According to PBEsol ΔSCF on r²SCAN+rVV10 geometries, a Si atom (bonded to O and 3 C) of intact adsorbed SiMe3(OH) on bare Ru(0001) slab (adsorbed at a surface density of 0.99 × 10¹⁴ per cm²) (remark: not checked against measurements; the hole is probably overscreened in this small cell) has a core-level Si 2p3/2 binding-energy shift (relative to Si bonded to O and 3 C in gaseous SiMe3(OH), after adding the adsorbate-free surface's work function) of -0.23 eV.
At the HSE06 ΔSCF on r²SCAN+rVV10 geometries level, a Si atom (in Cl5Si2; bonded to 2 Cl and Si, and to O of the surface) of the adsorbed product of the step O-H* + Si2Cl6 → O-Si(SiCl3)Cl2* + HCl (SiCl3 = trichlorosilyl) on amorphous SiO2 with 4.1 OH per nm² (coverage 0.69 per nm²) (remark: not checked against measurements; one small patch, and a learned potential made the glass; the surface is metastable, as it has a lower form; the product may have lower forms) shows a Si 2p3/2 core-level shift (CLS) from the line of Si with bonds to 3 Cl and to Si in gas-phase Si<sub>2</sub>Cl<sub>6</sub> of -0.62 eV.
According to r²SCAN ΔSCF on r²SCAN+rVV10 geometries, a Si atom (in C3H7Cl2Si; bonded to C and 2 Cl, and to 2 O of the surface) of the adsorbed product of the step O-H* + Si(nPr)Cl3 → O-Si(nPr)Cl2* + HCl on OH-terminated m-HfO<sub>2</sub>(-111) (terminal OH: 2.3 nm⁻², bridging OH: 2.3 nm⁻²) (adsorbed at a surface density of 0.76 × 10¹⁴ per cm²) (remark: not checked against measurements; the product may have lower forms) has a core-level Si 2p3/2 binding-energy shift (relative to Si bonded to C and 3 Cl in gaseous Si(nPr)Cl3) of -2.02 eV, an initial-state part of the Si 2p3/2 shift (relative to Si bonded to C and 3 Cl in gaseous Si(nPr)Cl3) of -0.83 eV and a final-state (screening) part of the Si 2p3/2 shift (relative to Si bonded to C and 3 Cl in gaseous Si(nPr)Cl3) of -1.19 eV.
At the r²SCAN ΔSCF on r²SCAN+rVV10 geometries level, a Si atom (bonded to 4 H) of intact adsorbed SiH4 on bare (0001) face of beta-Si<sub>3</sub>N<sub>4</sub> (adsorbed at a surface density of 0.67 × 10¹⁴ per cm²) (remark: not checked against measurements; the surface is metastable, as it has a lower form; at best metastable, as a reacted form is lower) shows a Si 2p3/2 BE shift from Si with 4 bonded H neighbors in SiH<sub>4</sub> vapor of -0.37 eV, a Si 2p3/2 initial-state shift vs. Si bound to 4 H in SiH<sub>4</sub>(g) of 1.62 eV and a screening contribution to the Si 2p3/2 binding energy shift with respect to Si bound to 4 H atoms in gaseous SiH<sub>4</sub> of -1.99 eV.